compound  symmetry  case  functional  total magnetization of the cell [μB]  highest spin moment of any atom [μB]
α-divanadium pentoxide  -  H substituting for O (1-fold site), x_H = 10%  PBEsol+U  1  0.768
θ-Al2O3  C2/m  Ag substituting for Al (6-fold site), 1 in 12  LAK  2  0.794